{"compound": "cubic CaIn₅O₈", "space_group": "#216", "system": "point defect Sn_In (4-fold site), 1 in every 20 substituted", "method": "optB88-vdW", "density of states within about 0.4 eV of the Fermi level [states/eV per atom]": 0.079}
{"compound": "trigonal SrRuIrO₆", "space_group": "#149", "system": "point defect Fᵢ⁰, 27-atom supercell", "method": "DFT-PBEsol", "density of states within about 0.4 eV of the Fermi level [states/eV per atom]": 0.511, "spin polarisation near the Fermi level [%]": 6.62, "net spin moment of the cell [μB]": 1.975, "largest spin moment on one atom [μB]": 0.434}
{"compound": "tetragonal Au₉CuIn₂", "space_group": "#123", "system": "point defect v_In⁰, 24-atom supercell", "method": "DFT-PBEsol", "density of states within about 0.4 eV of the Fermi level [states/eV per atom]": 0.315}
{"compound": "V4CrFe3", "space_group": "P4/mmm", "method": "r2SCAN+rVV10", "remark": "doubtful", "density of states within about 0.4 eV of the Fermi level [states/eV per atom]": 0.657, "spin polarisation near the Fermi level [%]": 10.65, "largest spin moment on one atom [μB]": 2.598}
{"compound": "Sc3PtGa2Al3", "space_group": "P-62m", "method": "DFT-PBEsol", "density of states within about 0.4 eV of the Fermi level [states/eV per atom]": 0.293}
{"compound": "orthorhombic ScMnRh₆", "space_group": "#47", "system": "point defect v_Sc⁰, 32-atom supercell", "method": "DFT-PBEsol", "density of states within about 0.4 eV of the Fermi level [states/eV per atom]": 1.156, "net spin moment of the cell [μB]": 0.002, "largest spin moment on one atom [μB]": 2.945}
{"compound": "SnPtS2Te2", "space_group": "P3m1", "system": "Cl substituting for S (site 1 of 2), 1 in 8", "method": "DFT (LDA)", "density of states within about 0.4 eV of the Fermi level [states/eV per atom]": 0.397}
{"compound": "monoclinic Hf₆ZrCN₆", "space_group": "#8", "system": "point defect S_N (site 2 of 6), 1 in every 18 substituted", "method": "DFT (r2SCAN)", "density of states within about 0.4 eV of the Fermi level [states/eV per atom]": 0.278}
{"compound": "CrCo3", "space_group": "P4/mmm", "method": "DFT (r2SCAN)", "density of states within about 0.4 eV of the Fermi level [states/eV per atom]": 0.908, "spin polarisation near the Fermi level [%]": -24.92, "largest spin moment on one atom [μB]": 1.931}
{"compound": "rhombohedral Ba₃SrPt₃", "space_group": "#148", "system": "point defect Srᵢ⁰, 28-atom supercell", "method": "hybrid DFT (HSE06)", "density of states within about 0.4 eV of the Fermi level [states/eV per atom]": 0.412}
{"compound": "orthorhombic Mg₄La₂AuAg", "space_group": "#38", "system": "point defect Sn_Mg (next to 2 Ag, 1 Au, 5 La and 4 Mg), 1 in every 16 substituted", "method": "HSE12s", "density of states within about 0.4 eV of the Fermi level [states/eV per atom]": 0.541}
{"compound": "monoclinic CrPd₃Au₂", "space_group": "#10", "system": "point defect Pt_Pd (next to 6 Au, 2 Cr and 4 Pd), 1 in every 12 substituted", "method": "DFT (r2SCAN)", "density of states within about 0.4 eV of the Fermi level [states/eV per atom]": 0.804, "net spin moment of the cell [μB]": 0.000, "largest spin moment on one atom [μB]": 3.654}
{"compound": "orthorhombic Mg₃Y₂LuIr₂Au", "space_group": "#38", "method": "optB88-vdW", "density of states within about 0.4 eV of the Fermi level [states/eV per atom]": 0.603}
{"compound": "tetragonal La₄PdZn", "space_group": "#124", "method": "DFT-PBEsol", "density of states within about 0.4 eV of the Fermi level [states/eV per atom]": 1.330}
{"compound": "trigonal Ba₃Nb₂TiO₉", "space_group": "#164", "system": "point defect Fᵢ⁰, 30-atom supercell", "method": "DFT-PBEsol", "density of states within about 0.4 eV of the Fermi level [states/eV per atom]": 0.209}
{"compound": "tetragonal Ca₂Zn₄AlGe₃", "space_group": "#115", "system": "point defect Cd_Zn (site 3 of 3), 1 in every 16 substituted", "method": "r2SCAN+SOC", "density of states within about 0.4 eV of the Fermi level [states/eV per atom]": 0.177}